## H2P2ZrO6 (P-3m1), sheet, 1 layer
r²SCAN results
ionization potential (IP): 6.87 eV

## BiSbSe3(010) surface (Cc), 11.2-Å-thick slab
GGA-PBEsol results
ionization potential (IP): 4.94 eV

## low cristobalite (SiO2), (001) surface, 21.1-Å-thick slab
r²SCAN results
ionization potential (IP): 8.35 eV
experiment: SiO2 (amorphous): ionisation energy = 9.4 eV

## 2H-WSSe (P63mc), free-standing 2D crystal, layer count 2
GGA-PBE results
remark: doubtful
ionization potential (IP): 4.17 eV

## Zn2CdO3(100) surface (Cmc21), 15.4-Å-thick slab
GGA-PBE results
ionization potential (IP): 6.26 eV

## BaTe3(100) surface (P-421m), 7.9-Å-thick slab
GGA-PBE results
ionization potential (IP): 4.43 eV

## wurtzite AlN (P63mc), (11-20) surface, 7.8 Å film
GGA-PBEsol results
ionization potential (IP): 5.72 eV
experiment: AlN (P63mc): ionisation energy = 9.5 eV (air-exposed epitaxial film, unchanged after sputter and anneal, synchrotron ARUPS)

## K3GaP2(110) surface (C2/c), 14.6-Å-thick slab
GGA-PBE results
ionization potential (IP): 3.45 eV

## Al4BiAs2Sb(11-20) surface (R3m), 10.7-Å-thick slab
GGA-PBE results
ionization potential (IP): 4.69 eV

## BN (F-43m), (110) surface, 12.8 Å film
PBE0@PBE results
ionization potential (IP): 7.97 eV

## rocksalt PbSe(001) surface (Fm-3m), 9.2-Å-thick slab
GGA-PBEsol results
ionization potential (IP): 4.43 eV

## InGaBi2 (P3m1), (11-20) surface, 9.4 Å film
GGA-PBE results
ionization potential (IP): 4.34 eV